Calculations on RbTlIrCl<sub>6</sub> in No. 149 with r2SCAN+rVV10 yield a formation enthalpy of -1.2 eV atom⁻¹.
Calculations on ZnCo(PO<sub>4</sub>)(OH) in No. 2 with r2SCAN+U yield an elastic stiffness C45 of 5.6 GPa, an elastic stiffness C46 of -7.4 GPa and an elastic stiffness C56 of -4.4 GPa.
Calculations on MgAu(SeO<sub>3</sub>)<sub>2</sub> in No. 12 with r²SCAN yield a main component V<sub>zz</sub> of the EFG tensor at Mg of -1.58 ×10²¹ V/m², a Mg quadrupolar asymmetry parameter η<sub>Q</sub> of 0.30, a magnitude of e²qQ/h at the Mg site of 7.58 MHz, a highest Mg NQR frequency of 2.23 MHz, a main component V<sub>zz</sub> of the EFG tensor at Se of -35.0 ×10²¹ V/m² and a Se quadrupolar asymmetry parameter η<sub>Q</sub> of 0.21.
Calculations on Li<sub>2</sub>PuAu<sub>2</sub>Sb<sub>2</sub> in No. 166 with HSE yield a calculated VBM–CBM gap of 0.0 eV.